When TaNbTiSnS8 in P-1 is calculated with rVV10 (remark: doubtful: the cell and its end members may not have kept one structure), the mixing enthalpy with respect to P-1 Nb2TiSnS8 and P-1 Ta2TiSnS8 is -0.961 meV per atom.